| crystal | symmetry | case | method | remark | result |
|---|---|---|---|---|---|
| AgCu5P | P4/mmm | - | LDA | - | mean density of states in a window of roughly ±0.4 eV centred on E_F 0.335 states/eV per atom |
| RhPd3 | I4/mmm | substitutional Pt impurity at the Pd site (site 1 of 2), 1-in-24 replacement | HSE06 | - | mean density of states in a window of roughly ±0.4 eV centred on E_F 0.575 states/eV per atom; spin polarization near E_F -69.12 %; total magnetic moment per cell 23.3 Bohr magnetons; maximum spin magnetic moment on a single atom 1.598 Bohr magnetons |
| Ba4BiP | P4/mmm | neutral Bi antisite on the Ba site, periodic cell with 24 atoms | PBEsol | - | mean density of states in a window of roughly ±0.4 eV centred on E_F 0.628 states/eV per atom |
| Ta2RuCoSi2 | R-3m | - | MS0 | - | mean density of states in a window of roughly ±0.4 eV centred on E_F 0.636 states/eV per atom |
| Sc2Zn2Sn | C2/m | - | r2SCAN | - | mean density of states in a window of roughly ±0.4 eV centred on E_F 0.671 states/eV per atom |
| PtZn4Co4 | Cm | - | r2SCAN | - | mean density of states in a window of roughly ±0.4 eV centred on E_F 0.632 states/eV per atom; spin polarization near E_F -52.33 %; maximum spin magnetic moment on a single atom 1.738 Bohr magnetons |
| YbCr2Si2 | I4/mmm | - | PBEsol+SOC | 4f moments left out | mean density of states in a window of roughly ±0.4 eV centred on E_F 0.882 states/eV per atom; maximum spin magnetic moment on a single atom 0.161 Bohr magnetons; magnitude of the largest atomic orbital magnetic moment 0.001 Bohr magnetons |
| Ti2Nb2CN3 | P4mm | neutral Nb vacancy (next to 4 C and 2 N), periodic cell with 32 atoms | r2SCAN+SOC | - | mean density of states in a window of roughly ±0.4 eV centred on E_F 0.413 states/eV per atom |